{"formula": "Br6 F6 In1 O6 Sn11", "sg": "P1", "xc": "HSE06", "remark": "doubtful", "calculated widest gap near the Fermi level [eV]": 1.139}
{"formula": "Ca2BiF", "sg": "P21/c", "case": "(001) surface, 13.8 Å film", "xc": "HISS", "ionization energy [eV]": 3.78}
{"formula": "ordered In0.875Ga0.125Se", "sg": "Cm", "case": "free-standing 2D crystal, 1L", "xc": "HSE12s+SOC", "remark": "doubtful", "electron affinity [eV]": 4.04}
{"formula": "V2WFe", "sg": "Fm-3m", "case": "(110) surface, 10.4 Å film", "xc": "r2SCAN", "remark": "doubtful", "magnetic moment [μB per atom]": 0.17}
{"formula": "Ca1 Ir3 Ti2", "sg": "P4/mmm", "case": "neutral native iridium interstitial (Ir_i), supercell of 54 atoms", "xc": "r2SCAN", "largest shift of a host atom [Å]": 1.187}
{"formula": "B1 Pt2(10-11) surface", "sg": "P6_3/mmc", "case": "4.9-Å-thick slab", "xc": "PET-OMat-S (machine-learned potential)", "surface energy [J/m²]": 0.92}
{"formula": "RuS", "case": "sheet", "xc": "r2SCAN", "remark": "doubtful", "work function [eV]": 4.76}
{"formula": "Ti8C4NO3", "sg": "R-3m", "case": "Si substituting for C (site 1 of 2), 25% Si", "xc": "r2SCAN", "lattice constant a [Å]": 6.233, "lattice constant c [Å]": 15.32, "mean distance from the doped site to its 6 nearest neighbours [Å]": 2.337, "change in volume per atom [%]": 8.126}
{"formula": "Cu1 P8 Si1 Sn3 Zn3", "sg": "C2", "xc": "PBEsol", "density of states within about 0.4 eV of the Fermi level [states/eV per atom]": 0.226, "energy of mixing from Zn4Sn3SiP8 and Cu4Sn3SiP8 in the C2 structure [meV/atom]": 4.819}
{"formula": "Co2 Cu1 Pt2(010) surface", "sg": "Imm2", "case": "5.4-Å-thick slab", "xc": "HISS", "remark": "doubtful: it includes the strain energy of another functional's geometry", "surface energy [J/m²]": 1.72}
{"formula": "C4 Cr1 Mo3(100) surface", "sg": "Imm2", "case": "4.3-Å-thick slab", "xc": "BLYP", "remark": "doubtful: it includes the strain energy of another functional's geometry", "surface energy [J/m²]": 2.79}
{"formula": "Al2 Cd1 Cu4 Te8 Zn1", "sg": "Amm2", "xc": "BLYP", "remark": "doubtful: it includes the strain energy of another functional's geometry", "formation energy [eV per atom]": -0.37}